Simulation summary

We ran r2SCANh on OsGe<sub>2</sub> in #12 and found that its lattice constant a is 8.970 Å, its lattice constant b is 3.094 Å, its lattice constant c is 7.697 Å and its cell angle β is 119.23 degrees.